Computed values

With DFT-PBEsol, we obtain for ordered Cs0.25Rb0.75SnBi [Cm, no. 8] an alloy formation enthalpy from the P63mc parent compounds CsSnBi and RbSnBi of 0.350 meV per atom.